r²SCAN+D3(BJ) run on BaMgAgGe2 (#119), Zn incorporated on the Ge sublattice (ZnGe), 1 in 18 finished: substitution energy = 0.72 eV
PBEsol run on Sc6Al2O (#225), S incorporated on the O sublattice (SO), 1 in 4 finished: substitution energy = 3.31 eV
LDA run on Rb2PdI6 (Fm-3m), K substituting for Rb, 1 in 8 finished: substitution energy = 0.25 eV
r²SCAN run on Hf4AuGeN2 (P-6m2), As substituting for Au, 1 in 4 finished: substitution energy = -0.20 eV
PBEsol run on CrPt6In (#123), Mn incorporated on the Cr sublattice (MnCr), 1 in 4 finished: substitution energy = -0.39 eV
HSE06 run on CaRhN (#131), Mn incorporated on the Rh sublattice (MnRh), 1 in 8 (remark: doubtful: it includes the strain energy of another functional's geometry) finished: substitution energy = -0.39 eV
PBEsol run on Sn4SbAs2 (I-42m), Cd substituting for Sb, 1 in 5 finished: substitution energy = -0.11 eV
r²SCAN+SOC run on ordered In0.4Al0.6Sb (#8), Sn incorporated on the In sublattice (SnIn), 1 in 6 (remark: doubtful: it includes the strain energy of another functional's geometry) finished: substitution energy = 1.25 eV
PET-OMat-S (machine-learned potential) run on Mn2ZnC (#166), P incorporated on the C sublattice (PC), 1 in 7 finished: substitution energy = 0.62 eV
r²SCAN+rVV10 run on ordered In0.5Al0.5B2N3 (#156), Pb incorporated on the Al sublattice (PbAl), 1 in 4 finished: substitution energy = 9.67 eV
SevenNet-0 (machine-learned potential) run on RbKAuP (#40), Si incorporated on the P sublattice (SiP), 1 in 8 finished: substitution energy = 1.18 eV
HSE06 run on CrIr (P-6m2), Pd substituting for Ir, 1 in 18 finished: substitution energy = 1.12 eV